Relaxed structures from a DFT study of these cases:
- bulk wurtzite Ga0.67Sc0.33N; ordered alloy with zigzag chains of the rarer cation, stress-free
- bulk CsCl-type IrAl; stress-free
- a shorted capacitor of wurtzite Ga0.67Sc0.33N (0001) between Al-ended IrAl(001) electrodes; 8 cation planes thick, ordered alloy with zigzag chains of the rarer cation, CsCl-type IrAl strained to fit the film, abrupt single-domain model

They can include metastable forms, forms that only their symmetry keeps from distorting, and reference structures, such as a clean host or a free molecule. Many lattices were held, and may come from another functional. Learned potentials proposed many of the starting structures, and made any amorphous part.

A periodic stack of film and electrode (40 Al, 48 Ga, 30 Ir, 72 N and 24 Sc atoms), relaxed in r2SCAN+rVV10 with its third lattice vector free:
214
Lattice="5.7246 0 0 -2.8623 14.8743 0 -0.0293 -0.6044 32.731" pbc="T T T"
N 2.996 1.789 1.918
N 0.134 3.155 1.917
N 0.046 6.65 1.895
N 2.902 8.175 1.856
N -0.124 9.911 1.9
N 2.904 11.65 1.852
N 0.049 13.171 1.89
N 5.682 -0.033 2.059
N 2.817 4.98 2.057
Ga -0.979 8.218 2.502
Sc 1.916 9.912 2.478
Ga -0.978 11.605 2.499
Sc 1.992 0.05 2.566
Ga 4.818 1.659 2.587
Ga 1.955 3.287 2.586
Sc -0.872 4.894 2.563
Ga 1.897 6.648 2.554
Ga 1.898 13.174 2.554
N -1.027 8.16 4.449
N -1.024 11.66 4.445
N 4.73 1.742 4.521
N 1.867 3.204 4.52
N 1.834 6.719 4.483
N 1.837 13.101 4.482
N -0.851 4.941 4.649
N 1.978 9.91 4.579
N 2.012 0.004 4.652
Sc 5.681 -0.025 5.118
Sc 2.819 4.971 5.117
Ga 0.003 6.651 5.148
Ga 2.865 8.235 5.135
Sc -0.062 9.909 5.102
Ga 2.869 11.585 5.133
Ga 0.008 13.166 5.145
Ga 2.897 1.69 5.189
Ga 0.035 3.258 5.189
N 2.957 1.753 7.116
N 0.095 3.192 7.116
N 0.081 6.712 7.083
N 2.944 8.156 7.073
N 2.948 11.656 7.07
N 0.084 13.098 7.079
N 5.65 -0.014 7.21
N 2.787 4.956 7.208
N -0.079 9.904 7.193
Sc 1.979 -0.012 7.69
Sc -0.889 4.953 7.701
Ga -0.95 8.223 7.75
Sc 1.968 9.906 7.694
Ga -0.946 11.586 7.748
Ga 1.918 13.172 7.747
Ga 4.791 1.672 7.77
Ga 1.929 3.272 7.773
Ga 1.915 6.638 7.752
N 4.726 1.742 9.702
N 1.866 3.206 9.708
N 1.856 6.7 9.688
N -1.008 8.154 9.684
N -1.007 11.658 9.682
N 1.856 13.108 9.68
N 2.016 -0.005 9.781
N -0.853 4.949 9.794
N 2.008 9.902 9.784
Sc -0.024 -0.014 10.304
Sc 2.838 4.955 10.332
Ga 0.019 6.63 10.346
Ga 2.881 8.226 10.344
Sc -0.032 9.905 10.307
Ga 2.879 11.582 10.338
Ga 0.02 13.189 10.337
Ga 2.887 1.671 10.353
Ga 0.022 3.272 10.353
N 2.944 1.728 12.291
N 0.079 3.202 12.289
N 0.079 6.69 12.282
N 2.943 8.156 12.281
N 2.942 11.646 12.271
N 0.08 13.121 12.272
N 5.664 -0.011 12.399
N 2.807 4.946 12.439
N -0.064 9.897 12.402
Sc 1.97 -0.015 12.945
Ga 4.784 1.672 12.949
Ga 1.915 3.25 12.949
Ga -0.946 8.213 12.948
Sc 1.975 9.901 12.93
Ga -0.942 11.59 12.923
Ga 1.92 13.175 12.927
Sc -0.874 4.946 12.955
Ga 1.912 6.64 12.95
N -1.015 11.661 14.85
N 4.706 1.735 14.885
N 1.832 3.171 14.88
N 1.828 6.708 14.881
N -1.024 8.137 14.881
N 1.848 13.095 14.855
N 1.994 9.89 15.033
N 1.982 -0.014 15.055
N -0.849 4.938 15.067
Sc 5.644 -0.03 15.526
Sc 2.795 4.939 15.465
Sc -0.071 9.906 15.493
Ga 2.886 11.589 15.533
Ga 0.023 13.155 15.536
Ga 2.879 1.685 15.558
Ga 0.018 3.229 15.584
Ga 0.014 6.647 15.585
Ga 2.877 8.193 15.562
N 2.954 1.75 17.489
N 0.082 3.169 17.534
N 2.781 4.934 17.52
N 0.075 6.718 17.535
N 2.946 8.129 17.497
N 2.972 11.631 17.453
N 0.112 13.119 17.455
N 5.641 -0.052 17.621
N -0.076 9.943 17.571
Sc 1.978 -0.014 17.978
Sc -0.935 4.942 18.013
Sc 1.963 9.894 17.992
Ga 1.949 3.27 18.242
Ga 1.943 6.597 18.247
Ga -0.931 11.637 18.23
Ga 1.924 13.108 18.247
Ga 4.762 1.64 18.276
Ga -0.951 8.269 18.261
Al 4.593 0.485 20.83
Al 1.812 3.298 20.819
Al 1.804 6.383 20.816
Al -1.106 9.185 20.817
Al -1.083 12.252 20.769
Al 1.775 12.355 20.766
Al 1.814 0.418 20.906
Al 4.597 3.267 20.871
Al -1.121 6.38 20.9
Al 1.786 9.254 20.914
Ir 0.351 4.825 22.324
Ir 0.343 10.788 22.342
Ir 3.197 4.827 22.411
Ir 3.21 10.804 22.36
Ir -2.519 13.793 22.359
Ir 0.351 13.772 22.398
Ir 0.35 1.877 22.45
Ir 3.203 1.878 22.506
Ir 0.348 7.792 22.454
Ir 3.199 7.802 22.483
Al -1.086 9.325 23.936
Al 1.771 9.327 23.948
Al -1.09 12.299 23.914
Al 1.779 12.293 23.917
Al 1.772 0.375 23.985
Al 4.642 0.377 23.983
Al 1.765 3.363 23.991
Al 4.647 3.36 23.986
Al -1.086 6.291 23.967
Al 1.767 6.286 23.968
Ir 0.339 7.807 25.504
Ir 3.204 7.807 25.511
Ir 0.339 10.812 25.482
Ir 3.206 10.816 25.492
Ir -2.515 13.78 25.541
Ir 0.341 13.775 25.538
Ir 0.346 1.868 25.574
Ir 3.208 1.868 25.577
Ir 0.343 4.828 25.551
Ir 3.208 4.827 25.564
Al 1.774 6.307 27.032
Al -1.094 9.309 26.987
Al 1.768 9.311 26.966
Al 1.775 12.313 27.02
Al 1.779 0.385 27.104
Al 4.641 0.374 27.096
Al 4.639 3.347 27.116
Al 1.782 3.357 27.109
Al -1.093 6.317 27.063
Al -1.091 12.301 27.052
Ir 0.369 10.804 28.549
Ir 0.368 7.818 28.562
Ir 3.162 7.821 28.567
Ir 3.163 10.798 28.564
Ir 0.36 1.876 28.693
Ir 3.222 1.856 28.692
Ir 0.351 4.867 28.679
Ir 3.205 4.854 28.734
Ir 0.349 13.746 28.67
Ir -2.517 13.761 28.726
Al -1.089 9.312 29.855
Al 1.743 6.291 30.132
Al -1.129 6.574 30.135
Al 1.787 9.308 30.124
Al -1.125 12.044 30.129
Al 1.743 12.325 30.124
Al 1.825 0.166 30.232
Al 4.662 0.549 30.179
Al 1.802 3.187 30.18
Al 4.687 3.575 30.235
N -1.118 7.328 31.927
N -1.113 11.276 31.919
N 4.753 0.986 32.042
N 1.891 2.747 32.044
N 1.746 6.129 31.994
N 1.75 12.485 31.987
N 1.974 -0.391 32.098
N -0.886 4.123 32.103
N 1.937 9.308 32.05
Sc -0.139 9.299 32.513
Ga 2.801 7.618 32.643
Ga 2.804 10.996 32.639
Ga 2.93 1.19 32.72
Ga 0.071 2.542 32.719
Sc 2.85 4.457 32.684
Ga -0.037 5.888 32.694
Ga -0.036 12.717 32.688
Sc 2.85 14.154 32.688
